Computed values

At the r²SCAN+rVV10 level, PtSc2S4 (C2/c) shows a formation energy of -1.6 eV per atom.